First-principles data

Within SCAN, tetragonal SrAl2TiO6 in I-42m is found to have a mh* (harmonic average over directions) of 1.044 m₀.
A freestanding sheet of ferrous iodide was studied in HSE03 (remark: doubtful: the run may have ended in a false, metastable or unconverged electronic or spin state), where its maximum local spin moment equals 3.578 μB.
A freestanding sheet of WSSe (isotropic in-plane strain of +1%) was studied in PBE+SOC (remark: doubtful), where its IP equals 4.87 eV.
Within DFT (LDA), α-cristobalite silicon dioxide in P43212 (at 7.5 GPa) is found to have a conduction-band effective mass of 0.47 m₀. When SiO2 (amorphous) is measured, the electron mass is 0.5 m_e (film, tunnelling effective mass, thermally grown thin oxide, Fowler-Nordheim tunnelling).
Within DFT (PBEsol), tetragonal Fe3Ni2 in P4/mmm (-2% biaxial strain parallel to (001)) is found to have a V/N of 10.6 Å^3/atom.
tetragonal CsInNb2O7 in P4/mmm (with the lattice vectors of CsLaNb2O7) was studied in DFT (PBEsol) (remark: doubtful), where its electronic density of states near the Fermi level (within about 0.4 eV) equals 0.118 states/eV per atom.
Within PW91, α-alane (aluminium hydride) is found to have a lowest optical-branch frequency at the BZ center (negative for an imaginary mode) of 311.7 1/cm.
Within PBEsol+SOC, hcp V in P63/mmc is found to have an electronic density of states near the Fermi level (within about 0.2 eV) of 1.682 states/eV per atom.